First-principles data

Calculations on KCeVS₄ [P2₁/m, No. 11] with HSE06 hybrid DFT yield a computed smallest valence-to-conduction band separation at the same k-point of 1.49 eV.
With HSE06 hybrid DFT, we obtain for C12H24CoN18O10 [P-1] a computed smallest valence-to-conduction band separation at the same k-point of 3.70 eV.
Calculations on BaNi6As2 [P4/mmm] with r2SCAN meta-GGA yield a saturation magnetic polarisation Js of 0.16 T and a DOS spin polarization at EF of -21 %.
Calculations on Zr2PtZn [Amm2] with r2SCAN meta-GGA yield an average QTAIM atomic volume of Zr of 15.2 Å^3, an average QTAIM atomic volume of Pt of 26.0 Å^3 and an average QTAIM atomic volume of Zn of 19.4 Å^3.